1. NTi2Zn MAX phase: PBEsol volume per atom 12.8 A^3/atom
2. ordered Ti0.5Zr0.5Zn (Fm-3m, No. 225), on the lattice of HfZrZn2: revTPSS mean density of states in a window of roughly ±0.2 eV centred on EF 0.381 states/eV per atom
3. ordered Cd0.8Zn0.2Se (I-4m2, No. 119): LDA conduction-band effective mass 0.05 m_0
4. C2LaTa (R-3m, No. 166): LDA formation energy from the elements -0.22 eV per atom
5. Al2AsGa2Sb3 (P3m1, No. 156): r2SCAN unit-cell parameter a 4.261 Å, lattice constant c 14.07 Å, crystal density 4.754 g/cc, mean nearest-neighbour (NN) spacing 2.587 Å, shortest Al–X distance (X in the first shell) 2.635 Å, longest Al bond length in the first coordination shell 2.676 Å
6. BiLi2SbSe4 (P2/m, No. 10): r2SCAN conduction-band effective mass 0.21 m_0
7. copper(II) cyanamide (Cmcm, No. 63): PBEsol (remark: doubtful: the cells may be in different spin or electronic states, so their differences needn't come from the stated change) maximum zone-centre phonon frequency ω_max of the modelled cell 1943 1/cm
8. AsGaInSb (Pmn2_1, No. 31): PBEsol (remark: without LO-TO splitting) highest Γ-point phonon frequency 245 1/cm
9. Co3NiSi4 (R3, No. 146): r2SCAN mean density of states in a window of roughly ±0.2 eV centred on EF 0.380 states/eV per atom, Voigt–Reuss–Hill shear modulus 119.8 GPa, E_Hill 307.9 GPa, C11 408.4 GPa, C12 157.8 GPa, C13 152.8 GPa
10. InPtRhZn (Pmmm, No. 47): PET-MAD-S 1.6 (machine-learned potential) (remark: without LO-TO splitting) highest Γ-point phonon frequency 216 1/cm
11. O2RbSb (C2/c, No. 15): r2SCAN+D3(BJ)-ATM direction-averaged optical dielectric constant 3.390, long-wavelength index of refraction (isotropic average) 1.841
12. Cd2CuO4Zn (P-42m, No. 111): r2SCAN (remark: doubtful: it relaxed to a cell whose proportions differ from the given one's by over 8%) longitudinal wave velocity of the polycrystalline aggregate 4.329 km s⁻¹, isotropic aggregate VS 1.925 km s⁻¹, Debye characteristic temperature from elastic data 276.1 K